Calculations on rhombohedral CuKCl₂ [No. 166] ((0001)-plane biaxial strain: -1%) with SevenNet-l3i5 (machine-learned potential) yield an E_strain of 0.152 meV atom⁻¹ and a mean in-plane stress σ_∥ (positive = tensile) of -0.062 GPa.
Calculations on tetragonal Zn₂SiO₄ [No. 121] (+1% [001] uniaxial strain, lateral dimensions fixed) with LDA yield an E_strain of 0.423 meV atom⁻¹ and a uniaxial stress (tension positive) of 1.164 GPa.
With PET-MAD-S 1.6 (machine-learned potential), we obtain for tetragonal Hg₃La₂Sr [No. 123] (strained +1.5% in shear between [100] and [001]) an E_strain of 0.540 meV atom⁻¹ and a stress in shear of 0.348 GPa.
Calculations on 10H-ZnS [P63mc] (-2.4% biaxial strain in the (0001) plane, other dimensions held) with SevenNet-l3i5 (machine-learned potential) yield an E_strain of 12.80 meV atom⁻¹ and a mean in-plane stress σ_∥ (positive = tensile) of -4.451 GPa.